Q: What does rVV10 give for Zn4TeSeCl4 (No. 12) (remark: doubtful: the cell and its end members may not have kept one structure)?
A: The enthalpy of mixing ΔH_mix from the P-3m1 end members Zn2SeCl2 and Zn2TeCl2 is 10.03 meV/atom.

Task: estimate the r2SCAN result for MgCdHgTe3 (No. 44) (remark: without LO-TO splitting).
Answer: highest optical phonon frequency at Γ 258 cm-1

Task: estimate the r2SCAN result for strontium gallate (No. 5) (remark: without LO-TO splitting).
Answer: highest optical phonon frequency at Γ 782 cm-1

Q: What does MACE-MPA-0 (machine-learned potential) give for Cs2Pd3Se4 (No. 69)?
A: The average volume per atom is 30 Å^3/atom.

Q: What does PBEsol give for Hf4RhAu (P4/mmm)?
A: The ΔH_f is -0.5 eV per atom.

Q: What does r2SCAN give for Ba2OTe (No. 129) (strained +4.5% in shear between [001] and [100]) (remark: without LO-TO splitting)?
A: The highest optical phonon frequency at Γ is 372 cm-1.

Task: estimate the SOGGA11 result for BaCaBiAsO6 (No. 146) (with the lattice vectors of BaCaBiSbO6).
Answer: calculated min. direct gap 2.283 eV

Task: estimate the r2SCAN result for CaScAg2Pb2 (No. 164) (with the lattice vectors of CaScCu2Pb2).
Answer: lowest q = 0 optical phonon frequency ν_opt (minus sign if imaginary) 62.38 cm-1